First-principles data

rev-vdW-DF2 predicts that the Cu$_\text{Mn}$ defect in H$_2$MnO$_2$ (C2/m, monoclinic) (substituted fraction x = 1/6) has a net spin moment of the cell of 4 μB and a largest spin moment on one atom of 4.458 μB.
r²SCAN+rVV10 predicts that the Bi$_\text{Sn}$ defect in SnGe$_2$O$_6$ (C2/c, monoclinic) (substituted fraction x = 1/4) has a net spin moment of the cell of 1 μB and a largest spin moment on one atom of 0.185 μB.
HSE06 gives the neutral Se$_\text{Mo}$ defect (next to 6 Se) in MoSeTe (P$\bar{6}$m2, hexagonal) (supercell size: 24 atoms) (remark: doubtful) a net spin moment of the cell of 0.003 μB.
LDA gives the neutral V$_\text{Pb}$ defect in MgPbI$_4$ (P$\bar{3}$m1, trigonal) (supercell size: 24 atoms) a net spin moment of the cell of 0.001 μB and a largest spin moment on one atom of 0.000 μB.
PBE predicts that the Ta$_\text{Sn}$ defect in TiSnO$_4$ (I$\bar{4}$m2, tetragonal) (substituted fraction x = 1/5) (remark: doubtful: the moment doesn't fit the electron count, so bands are partly filled on this k-mesh) has a net spin moment of the cell of 0.777 μB and a largest spin moment on one atom of 0.158 μB.
mBJ gives the Ti$_\text{Sc}$ defect in ordered Sc$_{0.5}$In$_{0.5}$N (R$\bar{3}$m, rhombohedral) (substituted fraction x = 1/7) (remark: doubtful) a net spin moment of the cell of 1 μB and a largest spin moment on one atom of 0.760 μB.
LDA predicts that the neutral As$_\text{i}$ defect in ordered In$_{0.5}$Ga$_{0.5}$As (P3m1, trigonal) (supercell size: 36 atoms) (remark: doubtful) has a net spin moment of the cell of 0.243 μB and a largest spin moment on one atom of 0.076 μB.
revPBE gives the neutral Vac$_\text{O}$ defect (next to 2 Nb and 1 V) in NbVO$_5$ (P1, triclinic) (supercell size: 28 atoms) a net spin moment of the cell of 2 μB and a largest spin moment on one atom of 0.896 μB.
PBEsol+D3(BJ) gives Ge substituting for In (site 2 of 2) in ε-InSe (P-6m2) (under +1.5% of biaxial strain in the (0001) plane, 1 in 16) (remark: doubtful: the moment doesn't fit the electron count, so bands are partly filled on this k-mesh) a net spin moment of the cell of 0.744 μB and a largest spin moment on one atom of 0.095 μB.
PBE predicts that the neutral V$_\text{Ta}$ defect in Li$_2$TaNbO$_6$ (R3, rhombohedral) (supercell size: 40 atoms) has a net spin moment of the cell of 5 μB and a largest spin moment on one atom of 1.021 μB.
LAK gives the V_Al^{×} defect (site 2 of 2) in Al2GaInN4 (Pm) (32-atom cell) a net spin moment of the cell of 3 μB and a largest spin moment on one atom of 0.517 μB.
LDA predicts that the P$_\text{Se}$ defect in ordered CdS$_{0.75}$Se$_{0.25}$ (P3m1, trigonal) (dopant: P, 25%) (remark: doubtful: the moment doesn't fit the electron count, so bands are partly filled on this k-mesh) has a net spin moment of the cell of 0.559 μB and a largest spin moment on one atom of 0.114 μB.